Calculated properties

| crystal | system | method | remark | segregation energy from a substitutional site in bulk WSi2 (negative if bound) (most stable site) [eV] |
|---|---|---|---|---|
| Ru substituting for Si at the coincidence interface of tetragonal WSi2(110) with Si-terminated 3C-SiC(111) | one solute atom per 0.71 nm², matched at 4:9 surface cells, rotated by 0.2°, SiC strained by -1.7% and -2.5% | r2SCAN meta-GGA | not checked against measurements; an idealized interface, with no sites tried inside the SiC | -3.28 |
| Cu_Si substitutional defect at the (103) symmetric [010]-tilt grain boundary in C11b WSi2 | Γ = 1/1.00 atoms/nm² | DFT (PBEsol) | not checked against measurements | -0.80 |